First-principles data

- TaZr$_2$C (#65): DFT (PBEsol) (remark: without LO-TO splitting) top zone-centre optical mode 698 cm⁻¹
- Al$_4$CO$_4$ (#36): DFT (r2SCAN) median of the energy distribution of optical transitions 9.777 eV